LaIrSbO₆ (space group P312, no. 149) / LAK (remark: doubtful: it includes the strain energy of another functional's geometry) / E_f: -2.13 eV per atom
Ag₃InSb₂ (space group Cmcm, no. 63) / HSE (remark: doubtful: it includes the strain energy of another functional's geometry) / E_f: 0.06 eV per atom
Ca₂IrZnO₆ (space group C2/m, no. 12) / GGA-PBEsol / E_f: -1.85 eV per atom
InAlTe2 (space group R-3m) / GGA-PBEsol / E_f: -0.28 eV per atom
MgSc₃Se (space group Cmmm, no. 65) / GGA-PBEsol / E_f: -0.49 eV per atom
NbSi₆C₃Ge₄ (space group R3m, no. 160) / SOGGA (remark: doubtful: it includes the strain energy of another functional's geometry) / E_f: 0.32 eV per atom
PbCdSTe (space group I4̄m2, no. 119) / HSE / E_f: -0.41 eV per atom
La2YScO6 (space group P-6m2) / SOGGA / E_f: -3.24 eV per atom